crystal & symmetry & method & work function Φ [eV] \\
\hline
Tm$_{5}$Te$_{8}$ (20$\bar{1}$) surface & C2/m, No. 12 & r2SCAN+rVV10 & 4.56 \\